Task: estimate the ωB97M-V//ωB97X-D3(BJ) result for the gas-phase dissociation TiH(vinyl)3 → Ti(vinyl)3 + H (remark: not checked against measurements).
Answer: D_0 2.35 eV

Task: estimate the r2SCAN+rVV10 result for the etch step (*Si)SiF3 + HCl(g) → *SiH + SiClF3(g) (HCl breaking the last Si-Si back bond; once the site has reacted with 2 HF) on Si(110) with a single hydrogen atom chemisorbed on each first-layer silicon atom (supercell cross-section 1.25 nm²) (remark: may include the relief of strain in an etched pit).
Answer: length of the new silicon–hydrogen bond in the reaction product 1.49 Å

Task: estimate the HSE06 on r2SCAN geometries result for an H atom (neighbours Zn at 1.63 Å (which has 3 O), In at 1.89 Å (4 O); nearest O at 2.81 and 2.86 Å) at interstitial H (charge -1; as H on metal; nearest metals Zn at 1.6 Å, In at 1.9 Å, Ga at 3.4 Å, Zn at 3.5 Å and Zn at 3.5 Å) in amorphous 2:1:2 indium-gallium-zinc oxide (remark: such values missed their lab check, which had only other elements; a learned potential made the glass; usually not the lowest form at this charge).
Answer: quadrupolar coupling C_Q(²H) 0.071 MHz and asymmetry ηQ of the quadrupole coupling tensor 0.31

Task: estimate the r2SCAN+rVV10 result for an isolated Pt adatom at the A step of stepped Hf(0001) (square microfacet) (remark: this method missed its lab check on barriers; the program warned about an electronic state; the slab's magnetism may be an artefact).
Answer: upper-terrace diffusion barrier (hopping) 0.415 eV, step-down diffusion barrier via the hopping mechanism, relative to the upper-edge site 1.366 eV and downhill exchange barrier at the step, from the upper edge 0.891 eV

Q: What does optB88-vdW//rev-vdW-DF2 give for NO* → N* + O* on D0₂₃-ZrAl3(110), Al termination (remark: the same calculation in rev-vdW-DF2 missed its lab check)?
A: The activation energy from the adsorbed reactant is 0.11 eV.

Q: What does ωB97M-V//ωB97X-D3(BJ) give for the gas-phase ligand exchange GeH4 + BCl3 → GeH3Cl + BHCl2 (remark: not checked against measurements)?
A: The enthalpy of reaction at 298 K is 8.0 kJ mol⁻¹, the ΔrG(100 °C, 1 bar) is -1.2 kJ mol⁻¹, the ΔrG(200 °C, 1 bar) is -3.7 kJ mol⁻¹, the ΔrG(300 °C, 1 bar) is -6.1 kJ mol⁻¹ and the ΔrG(400 °C, 1 bar) is -8.4 kJ mol⁻¹.

Task: estimate the HSE06 result for Sc on Zr's site next to a vacancy of O in monoclinic ZrO2 [P21/c] (in its lowest form at each charge) (remark: its two charges lie on unlike sites or axes; not checked against measurements).
Answer: (0/+) defect level above the top of the valence band 4.03 eV, pressure coefficient of the (+1/0) charge transition level with respect to the valence band edge -4 meV/GPa and rate of change with pressure of EC − ET for the (+1/0) level 0 meV/GPa

Task: estimate the DD-r2SCAN result for Ti incorporated on the Zn sublattice (Ti(Zn)) in ZnTe (energetically preferred configuration in each charge state) (remark: not checked against measurements).
Answer: V_rel (q = 0) 11.5 Å³, formation energy sensitivity to equibiaxial tensile strain in the (001) plane for the defect with charge 0, ∂E_form/∂ε -33 meV/% and formation energy change per unit tensile strain under [110] uniaxial stress, defect charge 0 -17 meV/%

Task: estimate the RPBE result for a single bismuth adatom on a bare ZrN(100) surface (no chemical reaction with the support) (remark: the same calculation in r2SCAN+rVV10 missed its lab check).
Answer: energy gain on adsorption of an isolated atom, E(slab) + E(free atom) − E(adatom/slab) 2.18 eV

Q: What does HSE06 ΔSCF on r2SCAN+rVV10 geometries give for an F atom (bonded to B; one of 2 alike) of intact adsorbed BF3 on clean GaN(10-10) (coverage 1.01 × 10¹⁴ cm⁻²) (remark: its lab check passed, but had no case like this; partly dissociated, with a bond stretched by over 18%)?
A: The F 1s BE (vs. E_vac of the adsorbate-free surface, one-point calibration to experiment) is 690.41 eV.

Task: estimate the RPBE//rev-vdW-DF2 result for the reaction cyclo[C(CH2)CHCHCHCH]* + O* → cyclo[C(CH)CHCHCHCH]* + OH* on Ir(100) (remark: not checked against measurements).
Answer: ΔE_rxn (species adsorbed separately) 0.17 eV

Task: estimate the r2SCAN result for Hf incorporated on the Si sublattice neighboring Hf incorporated on the Si sublattice (Hf(Si)–Hf(Si)) in quartz (SiO2) [P3221] (energetically preferred configuration in each charge state) (remark: depends on the cell's size; not checked against measurements).
Answer: relaxation volume for q = +1, EF at the VBM 18.7 Å³ and charge-state +1 relaxation volume, Fermi level pinned to the conduction band edge 33.6 Å³

Q: What does PBEsol on r2SCAN geometries give for N on O's site (1.7 Å into the monoclinic HfO2(001) from the electrode's outer plane; nearest its centre are N at 0.0 Å, Al at 1.9 Å and Hf at 2.0 Å) in a stack of m-phase HfO2(001) contacted on both sides by Ti3AlC(001) (remark: atoms' shifts narrowly missed their lab check; one small model of the interface; atoms move off their sites; the stack's own moments are left out)?
A: The defect-induced O 1s XPS binding energy shift in the initial-state approximation for the one atom of the lower-valued of 2 types located 3.3 Å from the center of the defect is -0.10 eV, the initial-state contribution to the defect-induced O 1s binding-energy shift ΔEB of an individual atom 3.3 Å from the defect center (algebraically higher of 2 distinct shifts at that distance) is 0.03 eV, the initial-state ΔBE(O 1s) due to the defect (avg. of 2 atoms, 3.4 Å from defect center) is -0.15 eV, the defect-induced initial-state ΔEB(Ti 2p) for one atom at a distance of 3.5 Å from the defect center is 0.11 eV, the defect-induced initial-state ΔEB(Al 2p) for one atom at a distance of 3.6 Å from the defect center is -0.09 eV and the defect-induced initial-state ΔEB(O 1s) for one atom at a distance of 3.6 Å from the defect center is 0.22 eV.

Task: estimate the r2SCAN on HSE06 geometries result for Se incorporated on the N sublattice (Se(N)) in β-Si3N4 [P63/m] (net charge +2, electron spin 1/2, host N site with 3 bonds to Si averaging 1.73 Å, symmetry close to C_3h).
Answer: total spin population on the N atoms 0.51 electrons, total spin population on the Se atoms 0.49 electrons and total spin population on the Si atoms 0.00 electrons

Task: estimate the transition-state theory on r2SCAN+rVV10 result for the reaction Al-O + CH3OH → Al-OCH3 + H-O of one molecule with one Al-O bond in amorphous LaAlO3 (at one 1.75 Å bond picked as typical, with the attacked Al bonded to 4 O, and the leaving O to 2 Al and 2 La at angles of 85°, 121° and 126° to the bond) (remark: not checked against measurements; a learned potential made the glass; other bonds change too; may be several orders of magnitude too high; the search is unsure in glasses with a metal; the attacked bond doesn't fully break; a higher saddle may lie on the way; no tunnelling or back reaction).
Answer: log10 per-bond rate (s⁻¹, equilibrated with 1 bar of gas, 25 °C) -49.5

Task: estimate the r2SCAN+rVV10 result for a slab model of the orthorhombic Pca21 Hf0.5Zr0.5O2 (101) surface (free-standing, 8 cation layers) (peroxide-forming O adatoms at a coverage of 3 per 37 Å² on each side, polar axis along [001], Hf and Zr on alternating planes) (remark: not checked against measurements).
Answer: average bond length in cation layer 1 from the positive polar surface 2.140 Å, average bond length in cation layer 2 from the positive polar surface 2.143 Å, average bond length in cation layer 3 from the positive polar surface 2.125 Å, average bond length in cation layer 4 from the positive polar surface 2.112 Å, average bond length in cation layer 5 from the positive polar surface 2.121 Å and average bond length in cation layer 6 from the positive polar surface 2.142 Å